formula; system; functional; min. d(B–Cu), adsorbate B to surface Cu [Å]; min. d(H–Cu), adsorbate H to surface Cu [Å]; maximum adsorption-induced B–H bond length change [Å]
B2H6(ads) on clean Cu(100); coverage 0.99 per nm², intact; r2SCAN+rVV10; 2.54; 1.85; 0.032